Simulation summary

crystal & system & functional & remark & Ti-O bond length (min) [Å] & largest bonded Ti–O distance [Å] & substrate–adsorbate bond distance d(Ti–O) [Å] \\
\hline
hydroxylated (001) surface of anatase TiO2 with 4.7 terminal OH groups per nm² & surface Ti atom (bonded to 5 O, and to O of the adsorbate; 1.5 Å below the adsorbate-free surface's top heavy atom) beside the adsorbed product of the step O-H* + Ti(OEt)4 → O-Ti(OEt)3* + EtOH, coverage 0.78 per nm² & r2SCAN+rVV10 & the real surface's full reconstruction is left out; the product may have lower forms & 1.81 & 2.07 & 2.00 \\